{"formula": "p(2×2)-reconstructed Ge(100) slab (initially adsorbate-free, tilted dimers) with O added at a surface density of 1.6 nm⁻²", "case": "recoil ejection of GeO from the surface, GeO incl. shared ligands, outward surface-normal recoil of 6.565 eV (one trajectory), 3 Ge-Ge, 1 Ge-O, 1 O-Ge surface bonds, Ge 0.82 Å below the top atom, 1.28 nm² cell, 0 K", "xc": "r2SCAN molecular dynamics", "sphere-integrated magnetic moment on the GeO fragment after 14.96 fs [μ_B]": 0.00, "sphere-integrated magnetic moment on the GeO fragment after 30.94 fs [μ_B]": 0.00, "sphere-integrated magnetic moment on the GeO fragment after 51.82 fs [μ_B]": 0.07, "sphere-integrated magnetic moment on the GeO fragment after 75.73 fs [μ_B]": 0.07, "sphere-integrated magnetic moment on the GeO fragment after 101.35 fs [μ_B]": 0.15, "sphere-integrated magnetic moment on the GeO fragment after 135.63 fs [μ_B]": 0.00}
{"formula": "the reaction Al(CH3CH(CH2)CH3)2F* → Al(CH3CH(CH2)CH3)F* + CH3CH(CH2)CH3* on Al-terminated D023-ZrAl3(110)", "xc": "harmonic transition-state theory on rev-vdW-DF2", "remark": "this method missed its lab check on barriers", "decadic logarithm of the forward rate coefficient in s⁻¹ at 200 °C": 12.3, "decadic logarithm of the forward rate coefficient in s⁻¹ at 300 °C": 12.3, "decadic logarithm of the forward rate coefficient in s⁻¹ at 400 °C": 12.4, "300 °C reverse rate constant per site at unit coverages, log10(k/s⁻¹)": 10.3, "log10 of the fraction of gas-phase collisions with the surface that lead to reaction at 300 °C": 0.0}
{"formula": "hexagonal gallium(III) nitride", "case": "Sc-In pair (Sc_Ga–In_Ga), charge state 0", "xc": "r2SCAN meta-GGA", "net atomic charge from Bader analysis for one N atom 1.3 Å from the center of the defect [e]": -1.64, "net atomic charge from Bader analysis for one N atom 2.2 Å from the center of the defect [e]": -1.68, "N Bader charge (mean of 2 atoms, 2.7 Å from defect centre) [e]": -1.60, "N Bader charge (mean of 2 atoms, 3.2 Å from defect centre) [e]": -1.67, "net atomic charge from Bader analysis for one N atom 3.6 Å from the center of the defect [e]": -1.60, "net atomic charge from Bader analysis for one Ga atom 4.0 Å from the center of the defect [e]": 1.60}
{"formula": "Al3 Hf1", "sg": "I4/mmm", "case": "unsupported nanowire of diameter 1.49 nm with its axis along [100], made, D022, Al30Hf10 per repeat unit, i.e. 40 atoms", "xc": "PBEsol on rescaled r2SCAN geometries", "remark": "partly reconstructed from the ideal cut; functionals differ widely on its moments", "maximum atomic magnetic moment [μ_B]": 0.07, "lowest site magnetic moment (largest moment taken as positive) [μ_B]": 0.00, "net magnetic moment per 40-atom cell (sum of atomic moments) [μ_B]": 0.09}
{"formula": "cubic indium sesquioxide", "case": "N-Ga pair (N_O–Ga_In), charge 0, spin 1/2, on the In site with 6 O at a mean 2.19 Å, about C1 symmetry, nucleus: In with 6 O at 2.13 to 2.23 Å, 4.19 Å from the atom with the most spin", "xc": "HSE06 hybrid DFT", "Voronoi spin population of the atom [electrons]": 0.000, "local s-channel spin population (PAW-sphere projection) [electrons]": -0.001}
{"formula": "bare (1-102)-oriented α-Al2O3 substrate", "case": "ordered monolayer of the phosphonic acid C4H11O3P (R-PO(OH)2 → RPO3H* + H*, R = butyl, H* on a surface anion)", "xc": "rev-vdW-DF2", "remark": "not checked against measurements; a small difference, which magnifies errors; at one density or more, protons moved, so the layer isn't quite the equation's product", "differential reaction energy per molecule from 2.74 to 4.11 molecules/nm² (negative = favorable) [eV]": -4.1}
{"formula": "LiF(100)", "case": "ligand transfer F* + AlCl2(CH3) → Cl* + AlFCl(CH3), which hands Cl to a top Li atom (originally bonded to 5 F), 1.18 nm² cell", "xc": "rev-vdW-DF2//r2SCAN+rVV10", "remark": "not checked against measurements", "ΔE_ads before reaction (negative if bound) [eV]": -1.41, "reaction energy from the separated reactants to the separated products [eV]": 0.10, "reaction energy with products still adsorbed, relative to the separated reactants [eV]": -1.27, "desorption energy of the product molecule [eV]": 1.37}
{"formula": "aqueous reaction HF + C6H10O3Si2 (SMILES O[Si](O)(O[SiH3])c1ccccc1) → SiH3(OH) + C6H7FO2Si (SMILES O[Si](O)(F)c1ccccc1)", "case": "pure water as a continuum only, non-dissociated solutes at 1 mol/L", "xc": "PBE0-D3(BJ)/SMD//B3LYP-D4", "remark": "checked against only a few measurements; the continuum hydrates HF too weakly", "Gibbs free energy change for the reaction at 25 °C [kJ mol⁻¹]": -26.8}
{"formula": "HfZrO4 (HZO)", "sg": "Pc", "case": "interstitial O (O_i), net magnetization 0 μB (q = +2), 1 μB (q = +1), metastable geometry for q = +1", "xc": "HSE06 hybrid DFT", "remark": "one charge is never the lowest (negative U); the carrier changes its orbital on the way; from an extrapolated curve; such barriers missed their lab check, and real ones can be far lower", "non-radiative electron-capture barrier by Marcus theory, starting from charge state +2 [eV]": 0.06}
{"formula": "the aqueous cleavage of the Si-Si bond of SiF3-SiH2OH (a cluster model of silicon) by F⁻", "case": "3 further explicit waters, etchant at 1 mol/L, associative path", "xc": "ωB97M-V/SMD//B3LYP-D4", "remark": "this method missed its lab check; the change with temperature is unreliable", "free energy of activation ΔG_act (80 °C, max. rise from reactants or any prior minimum) [kJ mol⁻¹]": 81.4, "per-bond log10 TST rate (rate in s⁻¹) for 1 M etchant at T = 80 °C": 0.8}
{"formula": "aqueous conversion of [Pt(C5H7O2)(OH)3(H2O)2] (octahedral, singlet, ligand bound by 1 C) to [Pt(C5H7O2)(OH)3(H2O)] (octahedral, singlet, ligand bound by 2 carbonyl O)", "case": "balanced by liquid water; ligand, in any protonation state: acetylacetonate", "xc": "r2SCAN-D4/SMD//B3LYP-D4 with no outer waters", "remark": "not checked against measurements", "ΔG°(25 °C) [kJ mol⁻¹]": -36.2}
{"formula": "amorphous Ga2O3", "case": "O atom (bonded to 3 Ga; 3.61 Å from the defect) at an O vacancy with one H 2.5 Å away (charge -1; as H on metal; the missing O was bonded to 3 Ga; the metals nearest to the vacant site are Ga at 1.1 Å, Ga at 1.6 Å, Ga at 2.5 Å, Ga at 3.1 Å and Ga at 3.4 Å)", "xc": "HSE06 on r2SCAN geometries", "remark": "such values missed their lab check; a learned potential made the glass; metals trap two of the electrons", "¹⁷O quadrupole coupling C_Q (eQV_zz/h) [MHz]": 5.22}
{"formula": "bare (0001)-oriented slab of hexagonal La2O3", "case": "surface O atom (bonded to 3 La, and to Si of the adsorbate; 0.4 Å above the adsorbate-free surface's top heavy atom) beside reacted SiMe3Cl (split into C3H9Si (on O) and Cl (on La)), θ = 0.83 nm⁻²", "xc": "r2SCAN ΔSCF on r2SCAN+rVV10 geometries", "remark": "its lab check passed, but had no case like this; other products may be lower; a little less sure, as it converged slowly", "binding energy E_b of the oxygen 1s level with respect to the vacuum level of the surface without adsorbates (calibrated to one measured line) [eV]": 535.23}
{"formula": "one hydrogen atom introduced into the amorphous W36Si14N50 structure", "case": "in one cell, at the most stable site, with nearby atoms N 1.03, Si 2.31, W 2.59 Å away", "xc": "r2SCAN meta-GGA", "remark": "a learned potential made the glass", "Bader atomic charge q(H) [e]": 0.46, "approximate V̄_H per atom [Å^3]": 0.8, "largest displacement of any host atom (here W) [Å]": 0.22}
{"formula": "GaF3(s)", "sg": "R-3c", "case": "etch reaction GaF3(s) + HBr(g) → GaF2Br(g) + HF(g)", "xc": "rev-vdW-DF2//r2SCAN+rVV10", "remark": "only r2SCAN+rVV10 has a lab check's verdict", "overall energy of reaction per atom etched [eV]": 1.66}
{"formula": "a Si dangling bond (backed by three O) near the interface of SiO2 on the polar faces of 4H-SiC", "case": "4.6 Å into the amorphous SiO2 from interface 1, the Si face, (0001), of 4H-SiC against SiO2, total charge +1, reaction: Si-H → bare Si + H on a nearby anion", "xc": "HSE06 hybrid DFT", "remark": "one path at one site in one model; the products have a lower arrangement; this method missed its lab check", "energy of the final state relative to the neutral passivated site alone and a hole at the valence edge of 4H-SiC [eV]": 1.90}
{"formula": "gaseous In(hmds)", "case": "name: (bis(trimethylsilyl)amido)indium", "xc": "binary-encounter-Bethe (BEB) theory on G0W0 levels//ωB97X-D3(BJ)", "remark": "not checked against measurements", "⟨σ_ion v⟩ for Maxwellian electrons at kT_e = 2 eV [m³/s]": 1.1e-15, "⟨σ_ion v⟩ for Maxwellian electrons at kT_e = 3 eV [m³/s]": 8.3e-15, "⟨σ_ion v⟩ for Maxwellian electrons at kT_e = 5 eV [m³/s]": 5e-14, "⟨σ_ion v⟩ for Maxwellian electrons at kT_e = 10 eV [m³/s]": 2.5e-13}
{"formula": "zinc-blende gallium(III) phosphide", "sg": "F-43m", "case": "Sb incorporated on the P sublattice (Sb_P), zero net charge", "xc": "r2SCAN + T-matrix", "remark": "not checked against measurements", "lowest resonance frequency in phonon scattering from the phase shifts, including broad resonances [THz]": 2.4}
{"formula": "Sb at the bcc Mo Σ19 (116)[1-10] symmetric tilt boundary", "case": "one segregated atom for every 0.61 nm² of boundary", "xc": "DFT (PBEsol)", "remark": "only its sign in r2SCAN was checked against measurements", "Rice-Wang change in work of separation per solute atom, solute at its most stable site on either fracture surface (negative if embrittling) [eV]": -2.09}
{"formula": "rhombohedral barium titanium oxide", "sg": "R3m", "case": "Ce incorporated on the Ti sublattice (Ce_Ti), at the chemical-potential limit giving the lowest formation energy, Δμ(Ce) = -4.41 eV, Δμ(Ti) = -4.32 eV (elemental references)", "xc": "r2SCAN with HSE06 band edges", "remark": "not checked against measurements", "defect formation energy at the valence band maximum (q = 0) [eV]": 0.60, "formation energy ΔE_f with the Fermi level at the center of the bandgap [eV]": 0.60}
{"formula": "(101)-oriented α-cristobalite SiO2 with 4.9 × 10¹⁴ surface OCH3 groups/cm²", "case": "Cl atom (in Cl3Si; bonded to Si; one of 3 alike) of reacted SiCl4 (split into Cl3Si (on O) and CH3Cl (with CH3 from the slab, with no bond to the surface)), θ = 0.61 nm⁻²", "xc": "HSE06 ΔSCF on r2SCAN+rVV10 geometries", "remark": "its lab check passed, but had no case like this; other products may be lower", "binding energy E_b of the chlorine 2p3/2 level with respect to the vacuum level of the surface without adsorbates (calibrated to one measured line) [eV]": 205.31}
{"formula": "ZnO (P63mc) with Ge on 2.08% of the Zn sites (8.8×10²⁰ cm⁻³)", "case": "periodic array of neutral dopants, at the undoped r2SCAN lattice, site symmetry 3m, no spin-orbit coupling", "xc": "TASK on r2SCAN geometries", "remark": "the same calculation in HSE06 missed its lab check", "computed ΔE_g (undoped host, same electron density, jellium background) [eV]": -0.093, "optical gap widening in a charged cell of the undoped host with as many extra electrons and a uniform positive background [eV]": 1.509, "optical effective mass of the undoped host with the same number of electrons added in a jellium background [mₑ]": 0.503, "unscreened Drude plasma energy with the dopants replaced by jellium at the same free-electron density [eV]": 2.20}
{"formula": "layered hexagonal phase of GaN with an indium cation fraction of 16.7%, constrained to stay flat", "case": "in-plane lattice fixed to that of wurtzite (0001) at -2% biaxial strain, one Ga40In8N48 special quasirandom structure", "xc": "HSE06 on r2SCAN+rVV10 geometries", "remark": "this method missed its lab check", "computed energy gap (counting any defect levels) [eV]": 2.72}
{"formula": "amorphous In-Ga-Zn-O (In:Ga:Zn = 1:4:1)", "case": "O atom (of a hydroxyl; neighbours Ga at 1.89 Å (which has 4 O), In at 2.35 Å (6 O), Zn at 2.38 Å (5 O); H at 0.970 Å; 0.97 Å from the defect) at interstitial H (charge +1; as a hydroxyl; nearest metals Ga at 2.4 Å, In at 2.7 Å, Ga at 3.0 Å, Zn at 3.1 Å and Ga at 3.4 Å)", "xc": "LAK ΔSCF on r2SCAN geometries", "remark": "a learned potential made the glass; without the cell's charged background, about 0.2 eV higher per unit of positive charge", "O 1s core-level binding energy shift relative to the O average in the defect-free film [eV]": 1.46}
{"formula": "amorphous In-Ga-Zn-O (In:Ga:Zn = 1:1:2)", "case": "O atom (neighbours Ga at 1.79 Å (which has 4 O), Zn at 1.97 Å (4 O), In at 2.06 Å (5 O); 2.7 Å from the defect) at an O vacancy (charge +2; the missing O was bonded to 2 Ga and 1 Zn; nearest metals Zn at 2.6 Å, Ga at 2.9 Å, Ga at 3.0 Å, Zn at 3.1 Å and Zn at 3.2 Å)", "xc": "r2SCAN with a full core hole", "remark": "such values missed their lab check; a learned potential made the glass; includes a lasting rearrangement of the glass", "O K-edge XAS onset shift vs. the same atom in the defect-free structure [eV]": -0.04, "O K-edge XAS spectral centroid relative to that of the same atom in the absence of the defect [eV]": -0.11}
{"formula": "the aqueous cleavage of the Si-H bond of Si(SiH3)3-H (a cluster model of silicon) by HF", "case": "2 further explicit waters, etchant at 1 mol/L, associative path", "xc": "r2SCAN-D4/SMD//B3LYP-D4", "remark": "this method missed its lab check; the change with temperature is unreliable", "per-bond log10 TST rate (rate in s⁻¹) for 1 M etchant at T = 80 °C": -5.2}
{"formula": "CH2NH2* → CHNH2* + H* on the Al-terminated NiAl(100) surface", "xc": "RPBE//rev-vdW-DF2", "remark": "not checked against measurements", "reaction energy with each species adsorbed separately [eV]": 0.32}
{"formula": "thermal ALD recipe for Cu on Cu(111) (Cu(acac)2 dose, purge, N2H4 dose, purge)", "case": "doses: 10 Pa for 2 s then 100 Pa for 10 s, with 5 s purges, acac: acetylacetonate", "xc": "a mean-field microkinetic model on r2SCAN+rVV10//rev-vdW-DF2 (worse than guessing on published processes)", "remark": "this model missed its lab check; the precursor already loosens a ligand as it lands; the model has no sink for the precursor's carbon, so any that stays limits growth; no growth of Cu; that may be false, as this functional puts deposition too far uphill", "net GPC (Cu, 100 °C) [atoms/nm²]": 0.0097, "net GPC (Cu, 200 °C) [atoms/nm²]": 0.00}
{"formula": "bare Ta(110)", "case": "surface Ta atom (bonded to H and 10 Ta; level with the adsorbate-free surface's top heavy atom; one of 2 alike) beside the adsorbed product of the step SiH4 → SiH3* + H*, coverage 0.81 per nm²", "xc": "PBEsol ΔSCF on r2SCAN+rVV10 geometries", "remark": "its lab check passed, but had no case like this; the product may have lower forms", "Ta 4f7/2 binding energy (referenced to the Fermi level, calibrated to one measured line) [eV]": 21.87, "Ta 4f7/2 binding energy shift relative to the substrate peak [eV]": 0.30}
{"formula": "gaseous SbMe2(NiPr2)", "case": "name: (diisopropylamido)dimethylantimony", "xc": "ωB97M-V//ωB97X-D3(BJ)", "remark": "not checked against measurements; the ion is at best metastable", "IE_ad [eV]": 7.00, "EA_adiab [eV]": -0.63, "first VDE of the corresponding monoanion [eV]": 0.96}
{"formula": "substitutional Cl at the O site in low-density amorphous InGaZnO4 (ρ = 5.53 g/cm³)", "case": "O site originally coordinated by two Ga at 1.81 and 1.90 Å and one In at 2.14 Å", "xc": "HSE06 hybrid DFT", "remark": "a learned potential made the glass; not checked against measurements; one site in one model", "Fermi level, counted upwards from the conduction band minimum, at which the ion takes two electrons and parts into a neutral O vacancy and a distant ion (charge +1) [eV]": 0.21}
{"formula": "m-phase HfO2 (P21/c) with a titanium content of 12.5% of all cations", "case": "epitaxially strained to the (001) plane of the polar phase at -2% biaxial strain, in its own lowest-energy orientation, single Hf28Ti4O64 SQS", "xc": "HSE06 on r2SCAN+rVV10 geometries", "remark": "not checked against measurements", "relative energy with respect to the ferroelectric Pca2_1 film [meV per formula unit]": -65.7}